1. MgAu2O4 (C2/c): DFT-HSE06 lattice constant a 8.055 Å, lattice constant b 10.26 Å, lattice constant c 5.695 Å
2. trigonal TaNb$_2$WCo$_8$ (#156), neutral Va$_{\mathrm{Nb}}$ (next to 12 Co, 1 Nb and 3 Ta), 36-atom cell, from the pure elements: DFT-HSE06 (remark: doubtful: it includes the strain energy of another functional's geometry) defect formation energy -13.99 eV